Computed values

Q: What does r²SCAN+rVV10 give for a free-standing graphene sheet with a six-atom vacancy (one ring), N substituted at its 6 edge sites and one H₂O molecule on top?
A: The ZPE correction to the energy of the transition state for passing through, relative to the free gas is 0.113 eV.

Task: estimate the r²SCAN+rVV10 result for one He atom on free-standing pristine monolayer 1T-HfS2 (remark: bonds of the sheet break open).
Answer: ZPE correction to the energy of the transition state for passing through, relative to the free gas 0.083 eV

Task: estimate the r²SCAN+rVV10 result for a defect-free freestanding 1H-WSe₂ monolayer with one He atom on it (remark: the top may be in a higher spin state).
Answer: ZPE correction to the energy of the transition state for passing through, relative to the free gas 0.097 eV